AlBiCdTe (space group R3m, rhombohedral)
functional: r²SCAN+rVV10
bulk elastic modulus: 44 GPa

CN₅O₂Rb (space group Cc, monoclinic)
functional: r²SCAN+rVV10
bulk elastic modulus: 19 GPa

pyrite-type MgTe₂
functional: r²SCAN+rVV10
bulk elastic modulus: 44 GPa

MnOs₂Zr₃ (space group P3̄m1, trigonal)
functional: r²SCAN
bulk elastic modulus: 160 GPa